AlB2-type tantalum diboride [P6/mmm, no. 191], substitutional O impurity at the B site, 1 out of 16 by SevenNet-l3i5 (machine-learned potential) -> energy of substitution 0.67 eV
monoclinic TiPt7 [C2/m, no. 12], substitutional Ta impurity at the Ti site, 1 out of 4 by DFT (r2SCAN) -> energy of substitution 0.61 eV
hexagonal AlSe (aluminum monoselenide) [P6_3mc, no. 186], substitutional As impurity at the Se site (site 4 of 4), 1 out of 24 by BEEF-vdW (remark: doubtful: it includes the strain energy of another functional's geometry) -> energy of substitution 1.86 eV
rhombohedral Sr2Rh3Sn [R-3m, no. 166], substitutional Na impurity at the Sr site, 1 out of 8 by DFT-PBEsol -> energy of substitution 1.21 eV
trigonal NbSnS2Se2 [P-3m1, no. 164], substitutional In impurity at the Sn site, 1 out of 4 by MACE-MPA-0 (machine-learned potential) (remark: doubtful: it includes the strain energy of another functional's geometry) -> energy of substitution 0.02 eV
Ru2CoNiAl4 [P4/mmm], Ir substituting for Ru (site 1 of 2), 1 in 8 by MS-PBEl (remark: doubtful: it includes the strain energy of another functional's geometry) -> energy of substitution -0.49 eV
trigonal MgCd5S2Te4 [P3m1, no. 156], substitutional P impurity at the Te site (site 3 of 4), 1 out of 12 by hybrid DFT (HSE06) (remark: doubtful: it includes the strain energy of another functional's geometry) -> energy of substitution 1.87 eV
NiAlGe [F-43m], Zn substituting for Ni, 1 in 8 by vdW-DF-cx (remark: doubtful: it includes the strain energy of another functional's geometry) -> energy of substitution 1.47 eV
Sc2CrC2 [C2/m], Ti substituting for Sc (4-fold site), 1 in 12 by DFT (r2SCAN) -> energy of substitution -0.11 eV
monoclinic Fe3Co4Pt3Ni2 [Pm, no. 6], substitutional Cu impurity at the Ni site (13-fold site), 1 out of 6 by DFT-PBEsol -> energy of substitution 0.21 eV
cubic Ag4TeO4S [P2_13, no. 198], substitutional Zn impurity at the Ag site (3-fold site), 1 out of 16 by r²SCAN+D3(BJ) -> energy of substitution -0.38 eV
tetragonal V2CoGa [P4/mmm, no. 123], substitutional Al impurity at the Co site, 1 out of 8 by DFT-PBEsol -> energy of substitution 0.05 eV